DFT results

a freestanding anatase-phase (I41/amd) TiO2 nanosheet with (101) faces and 6 cation layers (dopants in the surface cation layer: 1 Al for Ti and 1 interstitial H in a bare 2×1 cell of 39 Å²) was studied in r²SCAN+rVV10 (remark: not checked against measurements), where its ECN_av(Al) equals 4.9, its average Al–ligand distance in the first coordination shell equals 1.858 Å, its average q_Bader(Al) equals 2.51 e, its closest Al···H contact distance equals 2.42 Å and its mean change of the bond vectors well away from the dopants equals 0.01 Å.